DFT results

| formula | space group | system | functional | volume [Å^3/atom] |
|---|---|---|---|---|
| trigonal yttrium scandate | P3m1 | superlattice with 1/1 periodicity | PET-MAD-S 1.6 (machine-learned potential) | 12.4 |
| tetragonal FeCo2CSn | P4/mmm | - | GGA-PBE | 11.4 |